Computed values

With DFT-HSE06, we obtain for an O atom (bonded to 1 H at 1.00 Å, 1 Ga at 1.90 Å and 1 Zn at 1.95 Å; bonded to the added H; 1.5 Å into the amorphous InGaZnO4 from the interface) at an O vacancy with added 2 H (charge +2; 1.7 Å into the amorphous InGaZnO4 from the interface) in a stack of non-crystalline Al2O3 layer over a non-crystalline InGaZnO4 underlayer (remark: one small model of the interface) a net charge on O from ground-state IAO population analysis of -0.85 e.

Calculations on an O atom (bonded to 1 N at 1.28 Å and 1 Hf at 2.06 Å with an angle of 135°; bonded to the added N; 0.2 Å into the amorphous SiO2 from the interface) at an O vacancy with added N (charge +5; 1.4 Å into the amorphous SiO2 from the interface) in a stack of orthorhombic Hf0.5Zr0.5O2(100) slab supported on non-crystalline SiO2 with DFT-HSE06 (remark: one small model of the interface; the alloy is an ordered stand-in; includes a wider rearrangement of the stack; atoms move off their sites) yield a net charge on O from ground-state IAO population analysis of -0.43 e.